DFT-PBEsol predicts that GaAl2In2BP6 (Cm) (remark: doubtful: the cell and its end members may not have kept one structure) has an energy of mixing from GaAl4BP6 and GaIn4BP6 in the Cm structure of -6.909 meV/atom.